DFT results

| Compound | Symmetry | Theory | Result |
|---|---|---|---|
| In₂CrBr₄ | Cmce | r2SCAN+rVV10 | crystallographic density Dx 4.60 g cm⁻³; formation energy with respect to competing phases 47 meV atom⁻¹; cohesive energy per atom 2.94 eV/atom |
| Nd₂SbO₂ | I4/mmm | DFT (r2SCAN) | crystallographic density Dx 6.72 g cm⁻³; formation energy with respect to competing phases -36 meV atom⁻¹; N(EF) 0.14 per eV per atom |